Mn3Co3GeSiP (P-6), (21-31) surface; r²SCAN; surface energy per unit area 1.82 J m-2
TaMoN₂ (P-6m2, No. 187), (20-21) surface; r²SCAN; surface energy per unit area 1.94 J m-2
KBaBi (P6₃/mmc, No. 194), (0001) surface; r²SCAN; surface energy per unit area 0.31 J m-2
NbW₃ (Pm-3n, No. 223), (321) surface; r²SCAN; surface energy per unit area 3.27 J m-2
RbSrSb (P4/nmm, No. 129), (001) surface; r²SCAN; surface energy per unit area 0.18 J m-2
RuPt (P-6m2, No. 187), (0001) surface; PBEsol; surface energy per unit area 2.36 J m-2
Mg₄InGa₃Sb₄Se₄ (P3m1, No. 156), (11-22) surface; r2SCAN+rVV10 (remark: may be polar); surface energy per unit area 0.68 J m-2
MnAlNbO₅ (P-1, No. 2), (100) surface; r2SCAN+U; surface energy per unit area 0.87 J m-2
Cu3Ga (P63/mmc), (0001) surface; r²SCAN; surface energy per unit area 1.30 J m-2
LiGe₂Br₅ (Imm2, No. 44), (011) surface; r2SCAN+rVV10; surface energy per unit area 0.15 J m-2
trirutile zinc antimonate, (100) surface; r²SCAN; surface energy per unit area 1.33 J m-2
tin selenide (R3m, No. 160), (01-12) surface; r²SCAN; surface energy per unit area 0.18 J m-2